## LiTaIr2 in Fm-3m, temperature: 300
a constant relaxation time in r2SCAN with spin-orbit coupling results
Seebeck coefficient without doping at 300 K: -13 μV/K